Calculated properties

compound; space group; functional; remark; result
SrZnC2O6; R-3, rhombohedral; DFT-PBEsol; -; "hole effective mass (harmonic mean over directions) 2.534 mₑ; VRH shear modulus G 31.25 GPa; polycrystalline Young's modulus (Hill) 84.33 GPa; C11 176.2 GPa; C12 87.71 GPa"
CdSiF6; R-3; r2SCAN+D3(BJ)-ATM; doubtful; hole effective mass (harmonic mean over directions) 2.583 mₑ